* amorphous InGaZnO4 of low density (5.53 g/cm³), O atom (bonded to 1 In, 1 Ga and 2 Zn; 3.76 Å from the defect) at an O vacancy holding one H (charge +1; as H on metal; the missing O was bonded to 1 Ga and 2 Zn; nearest metals Ga at 1.7 Å, Zn at 2.0 Å, Ga at 3.0 Å, Zn at 3.1 Å and Ga at 3.7 Å): LAK on r2SCAN geometries (remark: such values missed their lab check; a learned potential made the glass) nuclear quadrupole coupling constant C_Q of ¹⁷O 1.99 MHz